Simulation summary

According to ωB97X-D3(BJ), the transition state of the gas-phase reaction Hf(CH3)2Cp2 + Si(OH)(NH2)3 → Hf(OSi(NH2)3)(CH3)Cp2 + CH4 (singlet path; second reactant: a molecular model of a silanol on nitride; surface modeled: silicon nitride) has a modulus of the imaginary frequency ω‡ of 648 cm-1, a Hf–H bond length (additional bond between the reactants) of 2.17 Å, a Mayer bond order of the extra hafnium–hydrogen bond connecting the two reactant fragments of 0.16 and a Σq_Hirshfeld (atoms of reactant 1) of 0.02 e.
At the rev-vdW-DF2 level, SiClI₃(ads) on PtSi(011) (b < a < c setting) with outermost Si layer (remark: a pose with a barely broken bond is lower; some starts fell apart, so it may be short-lived) shows a Cl-Si bond length of the adsorbed species of 2.06 Å and a longest silicon-iodine bond length in the adsorbate of 2.47 Å.
According to PBE0-D3(BJ)/SMD//B3LYP-D4 with no outer waters, the aqueous equilibrium [Ag(H2O)5]⁺ + C2H7NO ⇌ [Ag(C2H7NO)(H2O)]⁺ + 4 H2O (ligand, in any protonation state: ethanolamine) (remark: the same calculation in ωB97M-V/SMD missed its lab check; the method's mean absolute error on like measurements is 8.8 log units; a structure keeps a stray imaginary mode) has a log stability constant (log₁₀ K) at 25 °C of 9.4.
At the ωB97M(2)//PBE0-D3(BJ) level, gaseous [MoMe5]2 (remark: a ground state's spin is unsure) shows a S–T gap (positive when the singlet is lower) of 0.0 kJ mol⁻¹.
At the PBE0-D3(BJ) level, the gas-phase reaction SiI3N(C(CH3)(NCH3))(CH3) → SiI3NHCH3 + CH3NCCH2 (remark: not checked against measurements) shows a 298 K enthalpy of reaction of 176.4 kJ mol⁻¹ and a ΔS_rxn (298 K, 1 bar) of 203 J/(mol K).
At the r2SCAN+rVV10 level, N2H4 adsorbed on bare Si(100), with buckled dimers (p(2×2)) (coverage 0.85 per nm², intact) (remark: at best metastable, as a reacted form is lower in r2SCAN+rVV10) shows a Q_Bader(adsorbate), net of -0.02 e and an E_vac(after adsorption) − E_vac(before adsorption) of -0.50 eV.
According to r²SCAN, zinc-blende SiC (3C, F-43m) containing 7.6×10²⁰ P atoms/cm³ in place of 1.56% of the C atoms (periodic arrangement of neutral dopant atoms, cell size and shape as in the undoped r2SCAN bulk) (remark: the same calculation in HSE06 missed its lab check) has a relative change in optical effective mass due to spin-orbit coupling for the undoped host with rigid bands at the same electron density of 0.0 %.
At the r2SCAN ΔSCF level, Mg on Ga's site in wurtzite GaN (space group P63mc) (charge -1, atom: Ga with 4 N at 1.91 to 1.96 Å, 3.2 Å from the defect) (remark: such values missed their lab check, which had only other elements) shows a Ga 2p core-level shift relative to the perfect crystal of -0.48 eV, an initial-state contribution to the Ga 2p core-level shift relative to the perfect crystal of -0.49 eV and a core-hole screening component of the gallium 2p XPS chemical shift vs. the defect-free crystal of 0.01 eV.
According to HISS, a dangling bond on an Al atom bonded to three N, near Si₃N₄/polar-Al₀.₂₅Ga₀.₇₅N interfaces (0.7 Å into the Al0.25Ga0.75N from interface 1, the metal face, (0001), of Al0.25Ga0.75N against Si3N4, total charge 0, reaction: among the atoms of Al-H + HF, a step that breaks Al-H and N-H and forms H-H) (remark: one path at one site in one model; a more direct path may be much lower; not checked against measurements) has an activation barrier in the forward direction of 0.47 eV and an energy of the transition state relative to the final state of 0.66 eV.
At the HSE06-D3(BJ)//r2SCAN+rVV10 level, the reaction O-Zr(C5H5)(NMe2)2* + H2O + H2O → O-Zr(C5H5)(NMe2)(OH)* + HNMe2 + H2O (co-reactant's ligand exchange; following O-H* + ZrCp(NMe2)3 → O-Zr(C5H5)(NMe2)2* + HNMe2; the grafted Zr is bonded to one O of the surface) on SiO₂(101) surface (α-cristobalite) bearing 4.9 OH/nm² as single silanols (cell cross-section 1.63 nm² parallel to the surface) (remark: r2SCAN+rVV10 missed its lab check on barriers; a higher saddle may lie on the way) shows an activation energy with respect to the adsorbed reactant of 0.85 eV, an apparent activation energy (TS relative to the separated reactants) of -0.48 eV, a reverse activation barrier measured from the adsorbed final state of 0.87 eV and an effective energy barrier including the desorption step (largest climb from any state to any later state) of 0.88 eV.
At the r2SCAN with HSE06 band edges level, gallium at the calcium position in fluorite calcium difluoride (remark: this method missed its lab check on levels) shows a zero-phonon energy for hole capture at a centre of charge -1 of 5.41 eV, an E_rel (h⁺ capture at q = -1) of 2.06 eV, an average phonon energy for hole capture in charge state -1 of 39 meV, a lower bound on the Huang–Rhys factor S for hole capture in charge state -1 of 52.6, a classical barrier for nonradiative hole capture in charge state -1 of 1.36 eV and an emission bandwidth at 300 K for hole capture by a center of charge -1 of 0.84 eV.
At the RPBE on rescaled rev-vdW-DF2 geometries level, inward migration of atomic carbon at the (0001) surface of ruthenium (θ_C = 1.7 atoms/nm², lowest surface minimum → lowest subsurface minimum ≤ 2.15 Å deep) shows an energy barrier for the entire pathway, neglecting zero-point vibrational energy of 1.55 eV.